Task: estimate the Stillinger-Weber (force field) result for Cd$_5$HgSe$_4$Te$_2$ (P3m1).
Answer: elastic constant C44 22.23 GPa, Poisson's ratio (Hill average) 0.288, longitudinal speed of sound in a polycrystal 3.600 km/s, transverse speed of sound in a polycrystal 1.965 km/s and elastic Debye temperature 210.6 K

Task: estimate the r²SCAN50 result for B$_2$PSb (R3m) (+4.5% biaxial strain in the (11-20) plane).
Answer: calculated band gap 2.53 eV